Crystal	Symmetry	Theory	Result
Sm₃FeAlS₇	No. 173	DFT (r2SCAN)	second-order elastic constant C11 107 GPa; second-order elastic constant C12 43.4 GPa; second-order elastic constant C13 49.2 GPa; second-order elastic constant C33 94.6 GPa; second-order elastic constant C44 36.0 GPa
Ca₈NiAu₂	No. 12	DFT (r2SCAN)	second-order elastic constant C44 6.4 GPa; second-order elastic constant C55 16.2 GPa; second-order elastic constant C66 10.5 GPa; second-order elastic constant C15 -3.4 GPa; second-order elastic constant C25 1.1 GPa; second-order elastic constant C35 1.9 GPa